Calculated properties

[DFT-HSE06] InP (indium phosphide), Zr(i), lowest-energy structure on the migration pathway (remark: the same calculation in r2SCAN missed its lab check): elastic dipole P at charge +4, Fermi level at the valence band maximum, with P_ij = P δ_ij (positive for expansion of the host) = 16.6 eV
[DFT-PBEsol] cubic ZrN, Ta(Zr) (remark: not checked against measurements): isotropic elastic dipole (positive for lattice expansion) = -5.3 eV
[DFT-HSE06] cubic BAs in F-43m, Sb on B's site, in its lowest form at each charge (remark: not checked against measurements): elastic dipole P at charge +2, Fermi level at the valence band maximum, with P_ij = P δ_ij (positive for expansion of the host) = 22.9 eV
[DFT-r2SCAN] AlAs (aluminum arsenide), Be(Al), most stable configuration of each charge state (remark: not checked against measurements): elastic dipole P at charge -1, Fermi level at the valence band maximum, with P_ij = P δ_ij (positive for expansion of the host) = -5.0 eV
[DD-r²SCAN] GaP (gallium phosphide), Hf(Ga), most stable configuration of each charge state (remark: not checked against measurements): elastic dipole P at charge -1, Fermi level at the valence band maximum, with P_ij = P δ_ij (positive for expansion of the host) = 6.2 eV
[DFT-r2SCAN] Si, Se(Si)-Ga(Si) associate, most stable configuration of each charge state: elastic dipole P at charge +1, Fermi level at the valence band maximum, with P_ij = P δ_ij (positive for expansion of the host) = 4.8 eV
[DFT-r2SCAN] zinc-blende ZnS in F-43m, vanadium at the zinc position, most stable configuration of each charge state (remark: not checked against measurements): elastic dipole P at charge +1, Fermi level at the valence band maximum, with P_ij = P δ_ij (positive for expansion of the host) = 2.6 eV
[DFT-r2SCAN] ZnTe (zinc telluride), N(Te), most stable configuration of each charge state (remark: not checked against measurements): elastic dipole P at charge -1, Fermi level at the valence band maximum, with P_ij = P δ_ij (positive for expansion of the host) = -15.1 eV